Calculated properties

At the r²SCAN+U and HSE06 level, TiNiF6 in R-3, no. 148 shows a highest longitudinal-optic (LO) polar mode frequency of 730 cm-1. According to HSE06 + spin-orbit coupling, p-type transport in SnHgAg2S4 in I-42m, no. 121 has a maximum PF/τ at 300 K with a Seebeck coefficient of at least 100 μV/K in magnitude of 11 ×10¹⁰ W/(m K² s). According to r²SCAN, SnGe3O8 in Immm has a hole Fröhlich coupling constant of 2.7 and a Fröhlich α for electrons of 1.1. At the r²SCAN + spin-orbit coupling level, electron carriers in SnK2O2 in P212121, no. 19 shows a thermoelectric power at 900 K and a carrier density of 1e+18 cm⁻³ of -746 μV/K, a thermoelectric power at 900 K and a carrier density of 1e+19 cm⁻³ of -548 μV/K, a thermoelectric power at 900 K and a carrier density of 1e+20 cm⁻³ of -351 μV/K and a thermoelectric power at 900 K and a carrier density of 1e+21 cm⁻³ of -157 μV/K. According to r²SCAN, Lu4Ba3O9 in R3, no. 146 (remark: signs depend on the cell's orientation) has a purely electronic Pockels coefficient r11 of 0.49 pm/V, a purely electronic Pockels coefficient r33 of 0.00 pm/V, a purely electronic Pockels coefficient r13 of 0.02 pm/V, a purely electronic Pockels coefficient r51 of 0.01 pm/V, a purely electronic Pockels coefficient r41 of 0.00 pm/V and a purely electronic Pockels coefficient r22 of 0.00 pm/V. According to r²SCAN, ZnCa2PN in P21/m, no. 11 has a vibrational contribution to the free energy at 50 K of 45 meV atom⁻¹, a vibrational contribution to the free energy at 100 K of 43 meV atom⁻¹, a vibrational contribution to the free energy at 200 K of 30 meV atom⁻¹, a vibrational contribution to the free energy at 298 K of 7 meV atom⁻¹, a vibrational contribution to the free energy at 600 K of -102 meV atom⁻¹ and a vibrational contribution to the free energy at 1000 K of -305 meV atom⁻¹. According to r²SCAN, CuAl2AsSe2 in I-4m2 has a thermal pressure coefficient along the a axis at 300 K of 1.5 MPa/K, a thermal pressure coefficient along the b axis at 300 K of 1.5 MPa/K and a thermal pressure coefficient along the c axis at 300 K of 1.7 MPa/K. At the r²SCAN level, Ru2Ba3O9 in R-3c, no. 167 shows a mean vibrational frequency of 292 cm-1, a first-moment Debye temperature of 560 K, a max. phononic bandgap width of 58 cm-1, a phonon zero-point energy E_ZP of 54.3 meV atom⁻¹ and a gravimetric heat capacity at constant volume (298 K) of 0.378 J/g·K. Experiment gives PbTe (Fm-3m) a zone-centre LO phonon of 114 cm⁻¹ (temperature-independent, neutron scattering and tunneling). At the r²SCAN+rVV10 and r²SCAN level, rock-salt PbTe in Fm-3m shows a position of the strongest infrared absorption band of 35 cm-1, an integrated intensity of the strongest infrared absorption band of 1234 km/mol, a total infrared intensity of 1234 km/mol and a highest longitudinal-optic (LO) polar mode frequency of 119 cm-1. According to r²SCAN, ordered TiGe0.25Si1.75 in I212121, no. 24 has a room-temperature resistivity of 14.0 μΩ·cm. At the r²SCAN level, Zr3PbO4F6 in Fm-3m, no. 225 (at 300 K) shows a 50% quantile of the κ_L-weighted phonon frequency distribution for a 100 nm grain size of 117 cm-1 and a 90% quantile of the κ_L-weighted phonon frequency distribution for a 100 nm grain size of 288 cm-1. According to r²SCAN, LaAl2Ge2 in P-3m1 has a median phonon energy weighted by contribution to the resistivity at 77 K of 11 meV.